Computed values

compound; space group; functional; E_f [eV atom⁻¹]; experimental value
WCo2Zn; Fm-3m; DFT (r2SCAN); 0.04; -
V2CN; R-3m; DFT (r2SCAN); -0.87; -
CsSc3Th2S6; R-3m; DFT (r2SCAN); -1.98; -
RbSc2Hf4B10O2; P-6m2; DFT (r2SCAN); -1.39; -
NaFeS2; P-4m2; r2SCAN+rVV10; -0.82; -
Rb2La4O4Te3; I4/mmm; DFT (r2SCAN); -2.74; -
MnIrTe; F-43m; DFT (r2SCAN); -0.27; -
Sn6Nb5S16; Cm; r2SCAN+rVV10; -0.92; -
fergusonite HoTaO4; C2/c; hybrid DFT (HSE06); -3.40; -
RbK3Cu12Se8; Pm; DFT (r2SCAN); -0.52; -
BaCd4Al12Se9S12; Fmm2; r2SCAN+rVV10; -1.12; -
MgZn3O4; Pm-3m; hybrid DFT (HSE06); -1.76; -
Na4Mg2Sn6B9N9Se16; P-6m2; r2SCAN+rVV10; -1.01; -
YRh2As; Pnma; r2SCAN+rVV10; -0.97; -
CuScS2; C2/m; DFT (r2SCAN); -1.50; -
Mn23B6; Fm-3m; DFT (r2SCAN); -0.15; -
Ca3V12O29(BO3); P1; hybrid DFT (HSE06); -2.58; -
Y2Zn3N4; P2_1/m; DFT (r2SCAN); -0.88; -
AgIn5Hf2(BO3)8; P6_3/m; DFT (r2SCAN); -2.47; -
Ca3SbO; Pm-3m; DFT (r2SCAN); -1.80; -
MoSn2; P6_222; DFT (r2SCAN); 0.06; -
rutile HfO2; P4_2/mnm; r2SCAN+rVV10; -3.81; HfO2 (phase not stated): formation enthalpy -1136 kJ/mol
TmPt9Bi2; P-3m1; DFT (r2SCAN); -0.38; -
SrNd2Os3Si9; Fmm2; DFT (r2SCAN); -0.56; -